AgCdGaTe3 (space group Cm) | hybrid DFT (HSE06) | calculated VBM–CBM gap 0.7 eV
ZnRhZrMg (space group F-43m) | DFT (r2SCAN) | unit cell dimension a 6.457 Å | crystal density 7.003 g/cc | mean NN distance 2.796 Å | separation of the closest pair of atoms 2.796 Å
Sn4GaAu5 (space group P1), neutral Au vacancy (VAu) (site 4 of 5), 30-atom cell | DFT (r2SCAN) | electronic density of states near the Fermi level (within about 0.4 eV) 0.384 states/eV per atom
(010) ordered Hg0.5Zn0.5S0.5Se0.5 surface (space group Pm), 18.1 Å film | hybrid DFT (HSE06) | calculated minimum direct band gap 1.635 eV
K2TeBr4I2 (space group I4/m), neutral K vacancy, 36-atom cell, from the pure elements | DFT (LDA) (remark: doubtful: it includes the strain energy of another functional's geometry) | formation energy 4.7 eV
RuCl2Br (space group Cc) | r2SCAN+D3(BJ) | electronic density of states near the Fermi level (within about 0.4 eV) 0.637 states/eV per atom
Pb4CdS5 (space group I4) | DFT (PBEsol) | reciprocal of the direction-averaged inverse hole effective mass 0.319 m_0 | G_VRH 26.77 GPa | E_Hill 69.44 GPa | elastic stiffness constant C11 118.8 GPa | elastic stiffness constant C12 43.49 GPa
(10-10) Ga3RuY3Ge2 surface (space group P-62m), 6.0 Å film | WC (remark: doubtful: it includes the strain energy of another functional's geometry) | surface formation energy 1.4 J/m²
(10-10) In3Rh2La3 surface (space group P-62m), 19.8 Å film | r2SCAN+SOC | WF 2.5 eV
ordered In0.4Ga0.4Al0.2N (space group C2) | DFT (PBEsol) | polycrystalline longitudinal sound velocity 6.735 km/s | vt (polycrystal) 3.678 km/s | Debye temperature from elastic wave velocities 524.0 K
Nb3W2Mo4 (space group P-3m1) | DFT (r2SCAN) | unit cell dimension a 4.512 Å | length of lattice vector c 8.346 Å
ordered ZrIBr0.5Cl0.5 (space group P1) | r2SCAN+D3(BJ) | formation energy -1.5 eV atom⁻¹